Simulation summary

cubic Mo (space group Im-3m), pair of hydrogen and oxygen interstitials, 108-site cell, pair separation 2.54 Å, no common host neighbours, H with 4 and O with 4 Mo neighbours by DFT (r2SCAN) -> change in the relaxation volume on pairing 0.6 Å³, largest displacement of a host atom 0.34 Å, Bader charge of H -0.53 e, shortest H-Mo distance 1.85 Å, Bader charge of O -1.25 e, shortest O-Mo distance 1.94 Å